According to r2SCAN, Li2NbO3 (space group Immm) has a bare Drude plasma energy of 3.83 eV, a minimum Drude plasma frequency over polarization directions of 1.00 eV, a position of the lowest plasmon resonance of 2.59 eV, a width of the transparent window on the high-energy side of the plasmon of 1.98 eV, a percentage of solar radiation absorbed by an opaque slab of 57 % and a T$_{vis}$ of a 10 nm film of 98 %.
At the r2SCAN level, SrLa2YS4 (space group P2/m) shows a bare Drude plasma energy of 4.32 eV, a minimum Drude plasma frequency over polarization directions of 4.10 eV, a position of the lowest plasmon resonance of 2.61 eV, a width of the transparent window on the high-energy side of the plasmon of 0.00 eV, a plasmonic quality factor −ε$_{1}$/ε$_{2}$ at 633 nm of 0.56 and a percentage of solar radiation absorbed by an opaque slab of 42 %.
At the r2SCAN level, Pd$_{7}$Te (space group Fm$\bar{3}$m, No. 225) shows a bare Drude plasma energy of 2.72 eV, a position of the lowest plasmon resonance of 20.56 eV, a plasmonic quality factor −ε$_{1}$/ε$_{2}$ at 633 nm of 0.42, a percentage of solar radiation absorbed by an opaque slab of 34 %, a T$_{vis}$ of a 10 nm film of 20 % and an average interband ε₂ between 800 and 2500 nm of 55.
At the r2SCAN+rVV10 level, Cu2ScTe3 (space group C2/m) shows a bare Drude plasma energy of 2.54 eV, a minimum Drude plasma frequency over polarization directions of 1.80 eV, a position of the lowest plasmon resonance of 16.05 eV, a percentage of solar radiation absorbed by an opaque slab of 64 %, a T$_{vis}$ of a 10 nm film of 45 % and a spectral width of the hyperbolic regime of 0.00 eV.
According to r2SCAN, GaIr$_{2}$Sc$_{4}$ (space group R$\bar{3}$m, No. 166) has a bare Drude plasma energy of 2.97 eV, a minimum Drude plasma frequency over polarization directions of 2.86 eV, a position of the lowest plasmon resonance of 13.49 eV, a percentage of solar radiation absorbed by an opaque slab of 50 %, a T$_{vis}$ of a 10 nm film of 32 % and a spectral width of the hyperbolic regime of 0.00 eV.
At the r2SCAN level, Zr$_{6}$C$_{2}$ON$_{3}$ (space group C2/m, No. 12) shows a bare Drude plasma energy of 4.99 eV, a minimum Drude plasma frequency over polarization directions of 4.01 eV, a position of the lowest plasmon resonance of 2.76 eV, a width of the transparent window on the high-energy side of the plasmon of 0.00 eV, a plasmonic quality factor −ε$_{1}$/ε$_{2}$ at 633 nm of 2.0 and a percentage of solar radiation absorbed by an opaque slab of 29 %.
At the r2SCAN level, Zn$_{2}$Ba$_{3}$Si$_{4}$ (space group C2/m, No. 12) shows a bare Drude plasma energy of 1.97 eV, a minimum Drude plasma frequency over polarization directions of 1.01 eV, a position of the lowest plasmon resonance of 11.20 eV, a percentage of solar radiation absorbed by an opaque slab of 60 %, a T$_{vis}$ of a 10 nm film of 34 % and a spectral width of the hyperbolic regime of 0.00 eV.
According to r2SCAN, AuAgPd$_{2}$Mg$_{4}$ (space group R$\bar{3}$m, No. 166) has a bare Drude plasma energy of 7.75 eV, a minimum Drude plasma frequency over polarization directions of 7.67 eV, a position of the lowest plasmon resonance of 13.91 eV, a plasmonic quality factor −ε$_{1}$/ε$_{2}$ at 633 nm of 2.1, a percentage of solar radiation absorbed by an opaque slab of 19 % and a T$_{vis}$ of a 10 nm film of 41 %.
At the r2SCAN level, Pt$_{3}$RhSi$_{4}$ (space group Pm, No. 6) shows a bare Drude plasma energy of 4.38 eV, a minimum Drude plasma frequency over polarization directions of 3.87 eV, a position of the lowest plasmon resonance of 20.31 eV, a percentage of solar radiation absorbed by an opaque slab of 54 %, a T$_{vis}$ of a 10 nm film of 30 % and a spectral width of the hyperbolic regime of 0.03 eV.
According to r2SCAN, AuIrLa$_{3}$ (space group Cmcm, No. 63) has a bare Drude plasma energy of 2.79 eV, a minimum Drude plasma frequency over polarization directions of 2.49 eV, a position of the lowest plasmon resonance of 11.13 eV, a plasmonic quality factor −ε$_{1}$/ε$_{2}$ at 633 nm of 0.63, a percentage of solar radiation absorbed by an opaque slab of 41 % and a T$_{vis}$ of a 10 nm film of 43 %.
According to r2SCAN, Pt$_{3}$NiLa$_{2}$Sb$_{4}$ (space group P$\bar{4}$m2, No. 115) has a bare Drude plasma energy of 3.61 eV, a minimum Drude plasma frequency over polarization directions of 2.63 eV, a position of the lowest plasmon resonance of 14.57 eV, a percentage of solar radiation absorbed by an opaque slab of 46 %, a T$_{vis}$ of a 10 nm film of 28 % and a spectral width of the hyperbolic regime of 0.00 eV.
According to r2SCAN, ScNiB3 (space group Cmcm) has a bare Drude plasma energy of 2.95 eV, a minimum Drude plasma frequency over polarization directions of 2.51 eV, a position of the lowest plasmon resonance of 21.57 eV, a percentage of solar radiation absorbed by an opaque slab of 46 %, a T$_{vis}$ of a 10 nm film of 25 % and a spectral width of the hyperbolic regime of 0.00 eV.
According to r2SCAN, Pt$_{15}$ZrMg$_{4}$ (space group P4/mmm, No. 123) has a bare Drude plasma energy of 4.74 eV, a minimum Drude plasma frequency over polarization directions of 3.70 eV, a position of the lowest plasmon resonance of 20.98 eV, a percentage of solar radiation absorbed by an opaque slab of 35 %, a T$_{vis}$ of a 10 nm film of 14 % and a spectral width of the hyperbolic regime of 0.00 eV.
At the r2SCAN level, ZnAgCu (space group C2/m, No. 12) shows a bare Drude plasma energy of 9.08 eV, a minimum Drude plasma frequency over polarization directions of 8.82 eV, a position of the lowest plasmon resonance of 9.53 eV, a plasmonic quality factor −ε$_{1}$/ε$_{2}$ at 633 nm of 5.9, a percentage of solar radiation absorbed by an opaque slab of 15 % and a T$_{vis}$ of a 10 nm film of 54 %.
At the r2SCAN level, Ca12Zn6Al (space group Im-3) shows a bare Drude plasma energy of 2.29 eV, a position of the lowest plasmon resonance of 10.37 eV, a plasmonic quality factor −ε$_{1}$/ε$_{2}$ at 633 nm of 1.4, a percentage of solar radiation absorbed by an opaque slab of 31 %, a T$_{vis}$ of a 10 nm film of 46 % and an average interband ε₂ between 800 and 2500 nm of 39.
At the r2SCAN level, Mg3TiTa3N8 (space group R-3m) shows a bare Drude plasma energy of 3.16 eV, a minimum Drude plasma frequency over polarization directions of 2.61 eV, a position of the lowest plasmon resonance of 1.21 eV, a width of the transparent window on the high-energy side of the plasmon of 0.94 eV, a percentage of solar radiation absorbed by an opaque slab of 68 % and a T$_{vis}$ of a 10 nm film of 66 %.
At the r2SCAN level, Cu2AuSi (space group Pnma) shows a bare Drude plasma energy of 4.79 eV, a minimum Drude plasma frequency over polarization directions of 4.18 eV, a position of the lowest plasmon resonance of 15.98 eV, a percentage of solar radiation absorbed by an opaque slab of 40 %, a T$_{vis}$ of a 10 nm film of 22 % and a spectral width of the hyperbolic regime of 0.00 eV.
According to r2SCAN, GaZn$_{4}$Ir (space group C2/c, No. 15) has a bare Drude plasma energy of 2.81 eV, a minimum Drude plasma frequency over polarization directions of 2.57 eV, a position of the lowest plasmon resonance of 14.92 eV, a percentage of solar radiation absorbed by an opaque slab of 43 %, a T$_{vis}$ of a 10 nm film of 16 % and a spectral width of the hyperbolic regime of 0.00 eV.
At the r2SCAN level, Zr$_{2}$Sb (space group P$\bar{6}$2m, No. 189) shows a bare Drude plasma energy of 2.03 eV, a minimum Drude plasma frequency over polarization directions of 1.90 eV, a position of the lowest plasmon resonance of 16.97 eV, a plasmonic quality factor −ε$_{1}$/ε$_{2}$ at 633 nm of 0.43, a percentage of solar radiation absorbed by an opaque slab of 44 % and a T$_{vis}$ of a 10 nm film of 33 %.
At the r2SCAN level, Ir$_{5}$AuS$_{8}$ (space group F$\bar{4}$3m, No. 216) shows a bare Drude plasma energy of 1.34 eV, a position of the lowest plasmon resonance of 22.95 eV, a percentage of solar radiation absorbed by an opaque slab of 59 %, a T$_{vis}$ of a 10 nm film of 37 % and an average interband ε₂ between 800 and 2500 nm of 21.
At the r2SCAN level, Ti8NiPd3 (space group P4/mmm) shows a bare Drude plasma energy of 4.17 eV, a minimum Drude plasma frequency over polarization directions of 3.17 eV, a position of the lowest plasmon resonance of 11.23 eV, a plasmonic quality factor −ε$_{1}$/ε$_{2}$ at 633 nm of 0.19, a percentage of solar radiation absorbed by an opaque slab of 39 % and a T$_{vis}$ of a 10 nm film of 19 %.
According to r2SCAN, Sr3Ag4Sn4 (space group Immm) has a bare Drude plasma energy of 3.45 eV, a minimum Drude plasma frequency over polarization directions of 3.00 eV, a position of the lowest plasmon resonance of 11.35 eV, a percentage of solar radiation absorbed by an opaque slab of 50 %, a T$_{vis}$ of a 10 nm film of 34 % and a spectral width of the hyperbolic regime of 0.00 eV.
According to r2SCAN, RhCo$_{4}$Zr (space group F$\bar{4}$3m, No. 216) has a bare Drude plasma energy of 3.09 eV, a position of the lowest plasmon resonance of 9.72 eV, a plasmonic quality factor −ε$_{1}$/ε$_{2}$ at 633 nm of 0.22, a percentage of solar radiation absorbed by an opaque slab of 36 %, a T$_{vis}$ of a 10 nm film of 20 % and an average interband ε₂ between 800 and 2500 nm of 65.
At the r2SCAN level, Zn$_{2}$Pd$_{8}$Y (space group C2/m, No. 12) shows a bare Drude plasma energy of 3.53 eV, a minimum Drude plasma frequency over polarization directions of 3.11 eV, a plasmonic quality factor −ε$_{1}$/ε$_{2}$ at 633 nm of 0.17, a percentage of solar radiation absorbed by an opaque slab of 39 %, a T$_{vis}$ of a 10 nm film of 22 % and a spectral width of the hyperbolic regime of 0.00 eV.